Calculated properties

C49-TiSi<sub>2</sub>, single tellurium impurity atom / r2SCAN / tellurium heat of solution: 2.29 eV / tellurium solution energy E<sub>sol</sub> at saturation: 2.76 eV / V(cell with one Te solute) − V(pristine cell): 12.8 Å³